First-principles data

Cr3Hf/amorphous hafnium oxide stack
functional: r²SCAN with HSE06 band edges
remark: a learned potential made the glass; doubtful
Schottky barrier height for holes: 4.152 eV

amorphous Ta0.8Sc0.2O2.3/4H-SiC
functional: r²SCAN with hybrid band edges
remark: a learned potential made the glass
valence-band offset ΔE_v (hole barrier): 2.168 eV

crystalline NbTaN2 on amorphous Al2O3
functional: r²SCAN with HSE06 band edges
remark: a learned potential made the glass; doubtful
Schottky barrier height for holes: 3.713 eV

monolayer PbI2 on Nb2CS2
functional: r²SCAN+rVV10 with HSE06 band edges
remark: this method failed a lab check: a barrier's change between two contacts, against spectra
Schottky barrier height for holes: 1.015 eV

crystalline Zr3TaC4/amorphous zirconia stack, with 7 O/nm² at the interface
functional: r²SCAN with HSE06 band edges
remark: a learned potential made the glass; doubtful
Schottky barrier height for holes: 4.102 eV

Y3Re on amorphous HfO2
functional: r²SCAN with HSE06 band edges
remark: a learned potential made the glass; doubtful
Schottky barrier height for holes: 4.589 eV

AlRh/amorphous silica stack
functional: r²SCAN with HSE06 band edges
remark: a learned potential made the glass; doubtful
Schottky barrier height for holes: 5.042 eV

amorphous Ga0.9Hf0.1O1.55/4H-SiC
functional: r²SCAN with hybrid band edges
remark: a learned potential made the glass
valence-band offset ΔE_v (hole barrier): 2.656 eV